initially bare Ge(100), with buckled dimers (p(2×2)), after adsorbing 4.7 I per nm², 1.28 nm² cell / r2SCAN+rVV10 (remark: from a provisional projection) / mean I-Ge ICOHP (added I bonded to 1 Ge): -5.17 eV / mean I-Ge bond order ICOBI (added I bonded to 1 Ge): 0.96